{"formula": "divanadium nitride", "sg": "I41/amd", "case": "(110) face, 5.6 Å thick film", "xc": "DFT-PBEsol", "surface energy [J/m²]": 3.07}
{"formula": "HfTiGeSi3", "sg": "C2", "xc": "DFT-r2SCAN", "density of states within about 0.2 eV of the Fermi level [states/eV per atom]": 0.325}
{"formula": "TiTaSi2", "sg": "Immm", "case": "(100) surface, 7.1 Å film", "xc": "DFT-PBEsol", "work function [eV]": 4.09}
{"formula": "PbSnS2", "case": "isolated sheet", "xc": "HSE06@PBE", "calculated band gap [eV]": 1.98}